Within rev-vdW-DF2, Sn8C7Ge (space group P3m1) is found to have a V/N of 17.6 Å³ per atom. BaSrGa2As2 (space group Pm) was studied in DFT-PBEsol, where its V/N equals 26.7 Å³ per atom.